DFT results

HSE gives ordered Ba0.8Ca0.2O (R-3m) a calculated electronic band gap of 3.9 eV. HSE gives AsIrSe (P21) a calculated electronic band gap of 1.7 eV.